{"compound": "LaIrPdSn2", "space_group": "P4/nmm", "method": "r2SCAN meta-GGA", "DOS at EF [per eV per atom]": 0.57}
{"compound": "Sr4Nb2O9", "space_group": "C2/c", "method": "r2SCAN meta-GGA", "avg. Bader charge (Sr) [e]": 1.62, "avg. Bader charge (Nb) [e]": 2.81, "avg. Bader charge (O) [e]": -1.34}
{"compound": "LiAgSc2Se4", "space_group": "P2/m", "method": "r2SCAN meta-GGA", "electron DOS mass mde [m₀]": 1.1, "NC (300 K) [cm^-3]": 2.8e+19, "gap to the next-higher conduction band [eV]": 0.07, "hole effective mass [m₀]": 0.42, "mdh* [m₀]": 0.61, "effective density of states in the valence band at 300 K [cm^-3]": 1.2e+19}
{"compound": "Ti4Mn3Ru", "space_group": "P4/mmm", "method": "r2SCAN meta-GGA", "ε″ (interband, 3 eV)": 22, "ε″ (interband, 5 eV)": 12}
{"compound": "Ni2PdSi4", "space_group": "R-3m", "method": "r2SCAN meta-GGA", "ε″ (interband, 0.5 eV)": 20, "ε″ (interband, 0.75 eV)": 16, "ε″ (interband, 1 eV)": 20, "ε″ (interband, 1.25 eV)": 14, "ε″ (interband, 1.5 eV)": 11, "ε″ (interband, 2 eV)": 15}
{"compound": "CaLa4Y2", "space_group": "R-3m", "method": "r2SCAN meta-GGA", "modulus of elasticity in shear [GPa]": 17.9, "tensile modulus [GPa]": 43.4, "transverse contraction ratio": 0.21, "ρ [g/cm3]": 4.88, "bulk modulus −V(∂P/∂V) [GPa]": 25.3, "universal anisotropy index A^U": 1.3}
{"compound": "La2Ni4Si3P", "space_group": "P4mm", "method": "r2SCAN meta-GGA", "ρλ product along the least favorable axis [×10⁻¹⁶ Ω m²]": 13.9}
{"compound": "ScFe4P2", "space_group": "P42/mnm", "method": "r2SCAN meta-GGA", "ε″ (interband, 0.5 eV)": 58, "ε″ (interband, 0.75 eV)": 49, "ε″ (interband, 1 eV)": 37, "ε″ (interband, 1.25 eV)": 31, "ε″ (interband, 1.5 eV)": 25, "ε″ (interband, 2 eV)": 16}
{"compound": "Cu5Au7Sn", "space_group": "Imm2", "method": "r2SCAN meta-GGA", "ε″ (interband, 0.5 eV)": 169, "ε″ (interband, 0.75 eV)": 82, "ε″ (interband, 1 eV)": 44, "ε″ (interband, 1.25 eV)": 28, "ε″ (interband, 1.5 eV)": 18, "ε″ (interband, 2 eV)": 13}
{"compound": "Ca3MgPt3", "space_group": "Cmcm", "method": "r2SCAN meta-GGA", "E_f [eV atom⁻¹]": -0.95}
{"compound": "CaYAuTe2Se", "space_group": "Cmcm", "method": "r2SCAN+rVV10", "E_f [eV atom⁻¹]": -1.39}
{"compound": "K2Ce2VS6", "space_group": "C2/m", "method": "r2SCAN+rVV10", "effective mass of holes at 20° to the a-axis [m₀]": 16, "m*h,b [m₀]": 31, "effective mass of holes at 20° to the ab-plane normal [m₀]": 32}
{"compound": "Pt4CuZnAl2", "space_group": "R-3m", "method": "r2SCAN meta-GGA", "closest Pt–Al contact distance [Å]": 2.61, "closest Pt–Zn contact distance [Å]": 2.61, "closest Pt–Cu contact distance [Å]": 2.64}
{"compound": "TmAl3", "space_group": "Pm-3m", "method": "r2SCAN meta-GGA", "450 nm reflectance [%]": 64, "550 nm reflectance [%]": 62, "633 nm reflectance [%]": 60, "650 nm reflectance [%]": 60}
{"compound": "Y2Pt4GaAl3", "space_group": "P-4m2", "method": "r2SCAN meta-GGA", "ε″ (interband, 0.5 eV)": 78, "ε″ (interband, 0.75 eV)": 55, "ε″ (interband, 1 eV)": 43, "ε″ (interband, 1.25 eV)": 30, "ε″ (interband, 1.5 eV)": 23, "ε″ (interband, 2 eV)": 14}
{"compound": "La2Pt2Si", "space_group": "Immm", "method": "r2SCAN meta-GGA", "orbital-resolved DOS at EF for La 5d (eV⁻¹ per La atom)": 0.72, "orbital-resolved DOS at EF for La 4f (eV⁻¹ per La atom)": 0.064, "orbital-resolved DOS at EF for Pt 5d (eV⁻¹ per Pt atom)": 0.10, "orbital-resolved DOS at EF for Si 3p (eV⁻¹ per Si atom)": 0.21}